Computed values

ThMg2 in Fd-3m, compare: elements / DFT (LDA) / DFT-LDA bandgap Eg: 0.00 eV